First-principles data

[r2SCAN+rVV10] clean Cu(111), Cl atom (bonded to 3 Cu of the surface; one of 3 alike) of reacted BiCl3 (split into Bi (on Cu) and 3 × Cl (on Cu)), coverage 1.14 per nm² (remark: other products may be lower): shortest Cl(adsorbate)–Cu(surface) bond length = 2.33 angstrom, maximum Cl–Cu bond distance to the substrate = 2.41 angstrom, height h above the top non-H atom of the adsorbate-free slab = 1.9 angstrom